Computed values

| Crystal | Space group | System | Functional | Remark | Result |
|---|---|---|---|---|---|
| orthorhombic WVTiN₃ | Amm2 | (010) facet, 7.1 Å film | GGA-PBE | - | nearest-neighbor distance averaged over all atoms 2.048 Å; z_max − z_min of the slab's atomic positions 5.556 Å; closest atom–atom distance 1.939 Å |
| TaMo | Cmmm | (010) surface, 11.6 Å film | GGA-PBE | - | nearest-neighbor distance averaged over all atoms 2.746 Å; z_max − z_min of the slab's atomic positions 9.315 Å; closest atom–atom distance 2.717 Å |
| BaFe2S3 | Cmcm | (110) surface, 6.6 Å film | GGA-PBEsol | doubtful | nearest-neighbor distance averaged over all atoms 2.299 Å; z_max − z_min of the slab's atomic positions 5.387 Å; closest atom–atom distance 2.136 Å |
| columbite titanium dioxide | - | (010) facet, 5.5 Å film | GGA-PBEsol | - | nearest-neighbor distance averaged over all atoms 1.831 Å; z_max − z_min of the slab's atomic positions 4.318 Å; closest atom–atom distance 1.805 Å |
| monoclinic ZnMgCl₄ | C2/m | sheet, 2 layers | PBE+D3(BJ) | - | nearest-neighbor distance averaged over all atoms 2.481 Å; thickness between the outermost atoms 8.662 Å; average interlayer spacing 5.891 Å |
| SnCa₂Ge | - | (010) film, about 9 Å thick (on the ordered crystal's own axes), with Li for the outermost Ca | GGA-PBEsol | - | nearest-neighbor distance averaged over all atoms 2.801 Å; thickness between the outermost atoms 6.821 Å; distance from a substituent to the closest unsubstituted atom of the slab 2.743 Å |
| rock-salt titanium nitride | - | (001) facet, 10.5 Å film | GGA-PBEsol | - | nearest-neighbor distance averaged over all atoms 2.058 Å; z_max − z_min of the slab's atomic positions 8.533 Å; closest atom–atom distance 1.990 Å |
| hexagonal MoHfN₂ | P6̄m2 | (112̄0) facet, 7.4 Å film | GGA-PBEsol | - | nearest-neighbor distance averaged over all atoms 2.091 Å; z_max − z_min of the slab's atomic positions 6.017 Å; closest atom–atom distance 2.016 Å |
| BaZnO2 | P3121 | (10-10) surface, 11.9 Å film | GGA-PBEsol | - | nearest-neighbor distance averaged over all atoms 2.075 Å; z_max − z_min of the slab's atomic positions 11.09 Å; closest atom–atom distance 1.840 Å |
| orthorhombic GeSiO₄ | Cmmm | (100) facet, 12.3 Å film | GGA-PBE | - | nearest-neighbor distance averaged over all atoms 1.782 Å; z_max − z_min of the slab's atomic positions 11.86 Å; closest atom–atom distance 1.698 Å |
| orthorhombic In₂YN₃ | Immm | (010) facet, 9.6 Å film | GGA-PBEsol | - | nearest-neighbor distance averaged over all atoms 2.309 Å; z_max − z_min of the slab's atomic positions 7.157 Å; closest atom–atom distance 2.288 Å |
| WC-type NbN | P-6m2 | (11-20) surface, 7.3 Å film | LDA | - | nearest-neighbor distance averaged over all atoms 2.119 Å; z_max − z_min of the slab's atomic positions 5.654 Å; closest atom–atom distance 2.032 Å |
| CdPbO2 | P21/m | (010) surface, 6.0 Å film | GGA-PBEsol | - | nearest-neighbor distance averaged over all atoms 2.072 Å; z_max − z_min of the slab's atomic positions 4.146 Å; closest atom–atom distance 1.968 Å |
| MoAs2 | C2/m | (100) surface, 11.8 Å film | r²SCAN | - | nearest-neighbor distance averaged over all atoms 2.556 Å; z_max − z_min of the slab's atomic positions 10.17 Å; closest atom–atom distance 2.493 Å |
| tetragonal FeNi₃ | I4/mmm | (100) facet, 3.5 Å film | GGA-PBE | - | nearest-neighbor distance averaged over all atoms 2.408 Å; z_max − z_min of the slab's atomic positions 1.661 Å; closest atom–atom distance 2.405 Å |
| tetragonal TiHfN₂ | P4/mmm | (110) facet, 6.6 Å film | GGA-PBE | - | nearest-neighbor distance averaged over all atoms 2.138 Å; z_max − z_min of the slab's atomic positions 4.583 Å; closest atom–atom distance 2.009 Å |